Computed values

crystal  space group  system  method  result  observed
zinc-blende InSb  F-43m  +1% uniaxial strain along [111]  r2SCAN  unit-cell edge length a 6.569 Å; calculated density 5.544 g cm⁻³; mean nearest-neighbour distance 2.842 Å; shortest bond length from In to its first coordination sphere 2.842 Å; distance from In to its farthest first-shell neighbor 2.852 Å; strain averaged over the two transverse directions -0.196 %  unstrained InSb (cubic, F-43m): a = 6.48 Å, density 5.775 g/cm³ (300 K)
monoclinic TiNbN2  P2/m, monoclinic  -  PET-OMat-S (machine-learned potential)  bulk elastic modulus 270 GPa  -
monoclinic ordered Na0.5Li0.5IrO2  P2/m, monoclinic  +1.2% biaxial strain in the (010) plane  PBE  unit-cell edge length a 5.254 Å; lattice constant b 3.201 Å; lattice constant c 5.654 Å; calculated density 8.954 g cm⁻³; mean nearest-neighbour distance 2.163 Å; shortest bond length from Ir to its first coordination sphere 2.085 Å  -
tetragonal ordered Sc0.5Al0.5N  P4/mmm, tetragonal  -  PW91  average volume per atom 10.1 Å^3/atom  -
Ta2Nb4CN2  C2  +0.5% uniaxial strain along [001]  PBEsol  computed electronic band gap 0.00 eV  -
tetragonal Pb3Mo2O7  I4/mmm, tetragonal  -  PBE  electronic density of states near the Fermi level (within about 0.4 eV) 0.425 states/eV per atom  -
orthorhombic PbCd2SeTe2  Imm2, orthorhombic  at 4 GPa  HSE06@PBE  computed direct band gap 1.722 eV  -
Mo3Fe3Ge2  Pmmm  -1.5% uniaxial strain along [100]  PBE  electronic density of states near the Fermi level (within about 0.2 eV) 0.845 states/eV per atom; spin polarization P close to the Fermi level -31.54 %; highest spin magnetic moment among all atomic sites 2.324 Bohr magnetons; strain-induced change in total energy 0.628 meV/atom; uniaxial stress σ (positive in tension) -1.082 GPa  -
cubic K2AgSbBr6  Fm-3m, cubic  -  optB86b-vdW  computed electronic band gap 0.76 eV  -
orthorhombic YSc2InN4  Pmm2, orthorhombic  +2% biaxial strain in the (001) plane, other dimensions held  r2SCAN  mean nearest-neighbour distance 2.308 Å; shortest bond length from In to its first coordination sphere 2.369 Å; distance from In to its farthest first-shell neighbor 2.436 Å  -
hexagonal ordered Ta0.2Nb0.8N  P-6m2, hexagonal  -  PBE  electronic density of states near the Fermi level (within about 0.2 eV) 0.101 states/eV per atom  -
rhombohedral ordered In0.5Al0.5P0.5As0.5  R3m, rhombohedral  +3% biaxial strain in the (0001) plane  PBEsol+D3(BJ)  strain-induced change in total energy 18.49 meV/atom; average in-plane normal stress (+ tensile, − compressive) 4.085 GPa  -